DFT results

Within DFT-LDA, polar o-ZrO2 with 18.8% of the cations replaced by Lu and 4.69% of the O sites left vacant as compensation (fully relaxed, one Zr26Lu6O61 special quasirandom structure (SQS), single-domain, x_1 along the long axis and x_3 along P, with P referenced to fluorite) (remark: not checked against measurements; the polar phase is strongly distorted) is found to have a piezoelectric coefficient d31 of 4.1 pm/V, a piezoelectric coefficient d32 of -2.6 pm/V, a piezoelectric coefficient d15 of 4.4 pm/V and a piezoelectric coefficient d24 of 9.6 pm/V.
polar o-Hf0.5Zr0.5O2 with 18.8% of the cations replaced by La and 4.69% of the O sites left vacant as compensation (fully relaxed, one Hf13Zr13La6O61 special quasirandom structure (SQS), single-domain, x_1 along the long axis and x_3 along P, with P referenced to fluorite) was studied in r2SCAN+rVV10 (remark: not checked against measurements; the polar phase is strongly distorted), where its piezoelectric coefficient d31 equals -3.5 pm/V, its piezoelectric coefficient d32 equals 0.3 pm/V, its piezoelectric coefficient d15 equals 5.9 pm/V and its piezoelectric coefficient d24 equals 10.2 pm/V.
Within r²SCAN, polar o-HfO2 with 18.8% of the cations replaced by Er and 4.69% of the O sites left vacant as compensation (fully relaxed, one Hf26Er6O61 special quasirandom structure (SQS), single-domain, x_1 along the long axis and x_3 along P, with P referenced to fluorite) (remark: not checked against measurements; the polar phase is strongly distorted) is found to have a piezoelectric coefficient d31 of 1.4 pm/V, a piezoelectric coefficient d32 of -0.7 pm/V, a piezoelectric coefficient d15 of 4.4 pm/V and a piezoelectric coefficient d24 of 9.6 pm/V.
Within GGA-PBEsol, polar o-Hf0.5Zr0.5O2 with 12.5% of the cations replaced by Sc and 3.12% of the O sites left vacant as compensation (fully relaxed, one Hf14Zr14Sc4O62 special quasirandom structure (SQS), single-domain, x_1 along the long axis and x_3 along P, with P referenced to fluorite) (remark: not checked against measurements) is found to have a piezoelectric coefficient d31 of 5.9 pm/V, a piezoelectric coefficient d32 of -5.4 pm/V, a piezoelectric coefficient d15 of 1.7 pm/V and a piezoelectric coefficient d24 of 14.6 pm/V.
wurtzite AlN doped with 50% Sc on the cation sites, with the dopants aligned in continuous columns along the c axis (no external stress, supercell composition Al24Sc24N48, one polar domain) was studied in DFT-LDA (remark: uncertain, as one strain is very soft), where its piezoelectric coefficient d31 equals -58.6 pm/V and its piezoelectric coefficient d15 equals -0.7 pm/V.
polar o-Hf0.5Zr0.5O2 (Pca2_1) with a cation sublattice that is 12.5% W and 6.25% vacant, the vacancies compensating the W (fully relaxed, one Zr14Hf12W4O64 special quasirandom structure (SQS), single-domain, x_1 along the long axis and x_3 along P, with P referenced to fluorite) was studied in r2SCAN+rVV10 (remark: not checked against measurements; the polar phase is strongly distorted; uncertain, as one strain is very soft), where its piezoelectric coefficient d31 equals -6.5 pm/V, its piezoelectric coefficient d32 equals 0.1 pm/V, its piezoelectric coefficient d15 equals -7.0 pm/V and its piezoelectric coefficient d24 equals 3.5 pm/V.
Hf0.5Zr0.5O2 in the polar orthorhombic Pca2_1 structure with Y replacing 12.5% and Ce replacing 6.25% of the cations, charge-balanced by vacancies on 3.12% of the O sites (fully relaxed, one Hf13Zr13Y4Ce2O62 special quasirandom structure (SQS), single-domain, x_1 along the long axis and x_3 along P, with P referenced to fluorite) was studied in r²SCAN (remark: not checked against measurements; the polar phase is strongly distorted; a more distorted form of the stress-free polar phase is lower), where its piezoelectric coefficient d31 equals 1.5 pm/V, its piezoelectric coefficient d32 equals -1.3 pm/V, its piezoelectric coefficient d15 equals 2.2 pm/V and its piezoelectric coefficient d24 equals 12.7 pm/V.
Within DFT-LDA, Hf0.5Zr0.5O2 in the polar orthorhombic Pca2_1 structure with Y replacing 12.5% and Ge replacing 6.25% of the cations, charge-balanced by vacancies on 3.12% of the O sites (fully relaxed, one Hf13Zr13Y4Ge2O62 special quasirandom structure (SQS), single-domain, x_1 along the long axis and x_3 along P, with P referenced to fluorite) (remark: not checked against measurements) is found to have a piezoelectric coefficient d31 of 3.7 pm/V, a piezoelectric coefficient d32 of -1.7 pm/V, a piezoelectric coefficient d15 of 1.1 pm/V and a piezoelectric coefficient d24 of 14.7 pm/V.
Within GGA-PBEsol, C-substituted Pca2₁ Hf0.5Zr0.5O2, 12.5% of cation sites (fully relaxed, one Hf14Zr14C4O64 special quasirandom structure (SQS), single-domain, x_1 along the long axis and x_3 along P, with P referenced to fluorite) (remark: not checked against measurements; uncertain, as one strain is very soft) is found to have a piezoelectric coefficient d31 of 19.1 pm/V, a piezoelectric coefficient d32 of -10.8 pm/V, a piezoelectric coefficient d15 of -1.0 pm/V and a piezoelectric coefficient d24 of 40.7 pm/V.
wurtzite AlN doped with 45.8% Sc on the cation sites (σ = 0, monodomain, single SQS configuration, Al26Sc22N48) was studied in GGA-PBEsol (remark: uncertain, as one strain is very soft), where its piezoelectric coefficient d31 equals -78.0 pm/V and its piezoelectric coefficient d15 equals -1.4 pm/V.
Ca and Si co-doped wurtzite GaN (16.7% and 16.7% of cation sites, respectively) (σ = 0, monodomain, single SQS configuration, Ga32Ca8Si8N48) was studied in HSE (remark: the same calculation in r2SCAN+rVV10 missed its lab check), where its piezoelectric coefficient d31 equals -1.9 pm/V and its piezoelectric coefficient d15 equals -3.6 pm/V.
Te-substituted Pca2₁ Hf0.5Zr0.5O2, 12.5% of cation sites (fully relaxed, one Hf14Zr14Te4O64 special quasirandom structure (SQS), single-domain, x_1 along the long axis and x_3 along P, with P referenced to fluorite) was studied in GGA-PBEsol (remark: not checked against measurements), where its piezoelectric coefficient d31 equals -3.5 pm/V, its piezoelectric coefficient d32 equals -1.7 pm/V, its piezoelectric coefficient d15 equals -4.4 pm/V and its piezoelectric coefficient d24 equals 7.2 pm/V.
polar orthorhombic (Pca21) Hf0.5Zr0.5O2 with La on 12.5% of the cation sites and compensating vacancies on 3.12% of the O sites (stress-free, one quasi-random Hf14Zr14La4O62 cell, single domain, axis 1 the long one and 3 along the polarization as counted from fluorite) was studied in r²SCAN (remark: not checked against measurements), where its piezoelectric coefficient d31 equals -5.3 pm/V, its piezoelectric coefficient d32 equals -4.6 pm/V, its piezoelectric coefficient d15 equals 0.5 pm/V and its piezoelectric coefficient d24 equals 7.9 pm/V.
Within r²SCAN, ZrO2 in the polar orthorhombic Pca2_1 structure with Y replacing 6.25% and Si replacing 3.12% of the cations, charge-balanced by vacancies on 1.56% of the O sites (fully relaxed, one Zr29Y2SiO63 special quasirandom structure (SQS), single-domain, x_1 along the long axis and x_3 along P, with P referenced to fluorite) (remark: not checked against measurements) is found to have a piezoelectric coefficient d31 of -1.0 pm/V, a piezoelectric coefficient d32 of -2.6 pm/V, a piezoelectric coefficient d15 of 1.6 pm/V and a piezoelectric coefficient d24 of 13.1 pm/V.
Within r2SCAN+rVV10, ZrO2 in the polar orthorhombic Pca2_1 structure with Y replacing 6.25% and Ti replacing 3.12% of the cations, charge-balanced by vacancies on 1.56% of the O sites (fully relaxed, one Zr29Y2TiO63 special quasirandom structure (SQS), single-domain, x_1 along the long axis and x_3 along P, with P referenced to fluorite) (remark: not checked against measurements; uncertain, as one strain is very soft) is found to have a piezoelectric coefficient d31 of -2.4 pm/V, a piezoelectric coefficient d32 of -3.1 pm/V, a piezoelectric coefficient d15 of -2.4 pm/V and a piezoelectric coefficient d24 of 9.8 pm/V.
Hf0.5Zr0.5O2 in the polar orthorhombic Pca2_1 structure with Y replacing 6.25% and Ge replacing 3.12% of the cations, charge-balanced by vacancies on 1.56% of the O sites (fully relaxed, one Zr15Hf14Y2GeO63 special quasirandom structure (SQS), single-domain, x_1 along the long axis and x_3 along P, with P referenced to fluorite) was studied in r²SCAN (remark: not checked against measurements), where its piezoelectric coefficient d31 equals -3.2 pm/V, its piezoelectric coefficient d32 equals -2.2 pm/V, its piezoelectric coefficient d15 equals -1.2 pm/V and its piezoelectric coefficient d24 equals 10.1 pm/V.
Li and Ta co-doped wurtzite GaN (12.5% and 12.5% of cation sites, respectively) (σ = 0, monodomain, single SQS configuration, Ga36Li6Ta6N48) was studied in r2SCAN+rVV10 (remark: this method missed its lab check), where its piezoelectric coefficient d31 equals -1.4 pm/V and its piezoelectric coefficient d15 equals -2.7 pm/V.
Within DFT-LDA, polar o-ZrO2 co-doped on the cation sublattice with Ga (12.5%) and Ta (12.5%) (fully relaxed, one Zr24Ga4Ta4O64 special quasirandom structure (SQS), single-domain, x_1 along the long axis and x_3 along P, with P referenced to fluorite) (remark: not checked against measurements; linear only in small strains) is found to have a piezoelectric coefficient d31 of -5.6 pm/V, a piezoelectric coefficient d32 of -3.9 pm/V, a piezoelectric coefficient d15 of -5.0 pm/V and a piezoelectric coefficient d24 of 15.0 pm/V.
Within GGA-PBEsol, polar o-Hf0.25Zr0.75O2 with 12.5% of the cations replaced by Gd and 3.12% of the O sites left vacant as compensation (fully relaxed, one Zr21Hf7Gd4O62 special quasirandom structure (SQS), single-domain, x_1 along the long axis and x_3 along P, with P referenced to fluorite) (remark: not checked against measurements; the polar phase is strongly distorted; a more distorted form of the stress-free polar phase is lower; uncertain, as one strain is very soft; linear only in small strains) is found to have a piezoelectric coefficient d31 of -3.2 pm/V, a piezoelectric coefficient d32 of -2.5 pm/V, a piezoelectric coefficient d15 of -2.3 pm/V and a piezoelectric coefficient d24 of 17.1 pm/V.
polar orthorhombic (Pca21) HfO2 with Y on 12.5% of the cation sites and compensating vacancies on 3.12% of the O sites, with the dopants clustered on neighbouring sites (stress-free, Hf28Y4O62 cell, single domain, axis 1 the long one and 3 along the polarization as counted from fluorite) was studied in GGA-PBEsol (remark: not checked against measurements), where its piezoelectric coefficient d31 equals 3.8 pm/V, its piezoelectric coefficient d32 equals -4.7 pm/V, its piezoelectric coefficient d15 equals 5.0 pm/V and its piezoelectric coefficient d24 equals 12.2 pm/V.
Within r²SCAN, polar o-ZrO2 co-doped on the cation sublattice with Y (9.38%) and V (9.38%) (fully relaxed, one Zr26Y3V3O64 special quasirandom structure (SQS), single-domain, x_1 along the long axis and x_3 along P, with P referenced to fluorite) (remark: not checked against measurements; the polar phase is strongly distorted; uncertain, as one strain is very soft) is found to have a piezoelectric coefficient d31 of -21.4 pm/V, a piezoelectric coefficient d32 of -13.8 pm/V, a piezoelectric coefficient d15 of -126.5 pm/V and a piezoelectric coefficient d24 of 4.9 pm/V.
Within GGA-PBEsol, polar o-ZrO2 with 18.8% of the cations replaced by Sc and 4.69% of the O sites left vacant as compensation (fully relaxed, one Zr26Sc6O61 special quasirandom structure (SQS), single-domain, x_1 along the long axis and x_3 along P, with P referenced to fluorite) (remark: not checked against measurements; a more distorted form of the stress-free polar phase is lower) is found to have a piezoelectric coefficient d31 of 9.0 pm/V, a piezoelectric coefficient d32 of -5.7 pm/V, a piezoelectric coefficient d15 of 6.1 pm/V and a piezoelectric coefficient d24 of 33.5 pm/V.
Within GGA-PBEsol, Ca and Si co-doped wurtzite AlN (25% and 25% of cation sites, respectively) (σ = 0, monodomain, single SQS configuration, Al24Ca12Si12N48) (remark: the same calculation in r2SCAN+rVV10 missed its lab check) is found to have a piezoelectric coefficient d31 of -3.7 pm/V and a piezoelectric coefficient d15 of -2.5 pm/V.
Within GGA-PBEsol, polar orthorhombic (Pca21) ZrO2 with Tm on 12.5% of the cation sites and compensating vacancies on 3.12% of the O sites (stress-free, one quasi-random Zr28Tm4O62 cell, single domain, axis 1 the long one and 3 along the polarization as counted from fluorite) (remark: not checked against measurements) is found to have a piezoelectric coefficient d31 of 2.5 pm/V, a piezoelectric coefficient d32 of -4.0 pm/V, a piezoelectric coefficient d15 of -1.4 pm/V and a piezoelectric coefficient d24 of 24.5 pm/V.
polar orthorhombic (Pca21) ZrO2 with Al on 3.12% of the cation sites, Ga on 3.12% of the cation sites and compensating vacancies on 1.56% of the O sites (stress-free, one quasi-random Zr30AlGaO63 cell, single domain, axis 1 the long one and 3 along the polarization as counted from fluorite) was studied in r²SCAN (remark: not checked against measurements), where its piezoelectric coefficient d31 equals -3.5 pm/V, its piezoelectric coefficient d32 equals -4.1 pm/V, its piezoelectric coefficient d15 equals -4.3 pm/V and its piezoelectric coefficient d24 equals 16.6 pm/V.
Within HSE, polar o-ZrO2 with 18.8% of the cations replaced by Al and 4.69% of the O sites left vacant as compensation (fully relaxed, one Zr26Al6O61 special quasirandom structure (SQS), single-domain, x_1 along the long axis and x_3 along P, with P referenced to fluorite) (remark: not checked against measurements; the polar phase is strongly distorted) is found to have a piezoelectric coefficient d31 of -1.3 pm/V, a piezoelectric coefficient d32 of -0.9 pm/V, a piezoelectric coefficient d15 of 0.3 pm/V and a piezoelectric coefficient d24 of 29.7 pm/V.
ZrO2 in the polar orthorhombic Pca2_1 structure with Y replacing 6.25% and Ge replacing 3.12% of the cations, charge-balanced by vacancies on 1.56% of the O sites (fully relaxed, one Zr29Y2GeO63 special quasirandom structure (SQS), single-domain, x_1 along the long axis and x_3 along P, with P referenced to fluorite) was studied in r2SCAN+rVV10 (remark: not checked against measurements), where its piezoelectric coefficient d31 equals -0.7 pm/V, its piezoelectric coefficient d32 equals -3.4 pm/V, its piezoelectric coefficient d15 equals 1.0 pm/V and its piezoelectric coefficient d24 equals 12.2 pm/V.
polar o-ZrO2 co-doped on the cation sublattice with Al (9.38%) and V (9.38%) (fully relaxed, one Zr26Al3V3O64 special quasirandom structure (SQS), single-domain, x_1 along the long axis and x_3 along P, with P referenced to fluorite) was studied in GGA-PBEsol (remark: not checked against measurements; uncertain, as one strain is very soft), where its piezoelectric coefficient d31 equals -5.6 pm/V, its piezoelectric coefficient d32 equals -2.5 pm/V, its piezoelectric coefficient d15 equals -4.4 pm/V and its piezoelectric coefficient d24 equals 12.1 pm/V.
wurtzite-structure Zn0.67Mg0.33O with 2.08% cation-site occupancy by tin and 2.08% charge-compensating metal-site vacancies (σ = 0, monodomain, single SQS configuration, Zn30Mg16SnO48) was studied in GGA-PBEsol (remark: the same calculation in r2SCAN+rVV10 missed its lab check; uncertain, as one strain is very soft; linear only in small strains), where its piezoelectric coefficient d31 equals -12.6 pm/V and its piezoelectric coefficient d15 equals -10.4 pm/V.
o-ZrO2:Si (Pca2₁, 12.5% of cations) with the dopants filling successive neighbouring cation planes stacked along [100] (0 GPa, relaxed Zr28Si4O64 supercell, single domain, 1-axis on the long axis, 3-axis on the polarization vector as defined from cubic fluorite) was studied in HSE (remark: not checked against measurements), where its piezoelectric coefficient d31 equals -2.0 pm/V, its piezoelectric coefficient d32 equals -2.4 pm/V, its piezoelectric coefficient d15 equals -1.7 pm/V and its piezoelectric coefficient d24 equals 11.0 pm/V.
Within r2SCAN+rVV10, wurtzite Zn0.67Mg0.33O with Sn on 4.17% of the cation sites and compensating vacancies on 4.17% of the cation sites (stress-free, one quasi-random Zn28Mg16Sn2O48 cell, single domain) (remark: this method missed its lab check) is found to have a piezoelectric coefficient d31 of -17.5 pm/V and a piezoelectric coefficient d15 of -8.4 pm/V.
Within GGA-PBEsol, polar o-Hf0.5Zr0.5O2 co-doped on the cation sublattice with Ge (6.25%) and Ti (6.25%) (fully relaxed, one Hf14Zr14Ge2Ti2O64 special quasirandom structure (SQS), single-domain, x_1 along the long axis and x_3 along P, with P referenced to fluorite) (remark: not checked against measurements; uncertain, as one strain is very soft) is found to have a piezoelectric coefficient d31 of -9.6 pm/V, a piezoelectric coefficient d32 of -2.4 pm/V, a piezoelectric coefficient d15 of -8.2 pm/V and a piezoelectric coefficient d24 of 11.6 pm/V.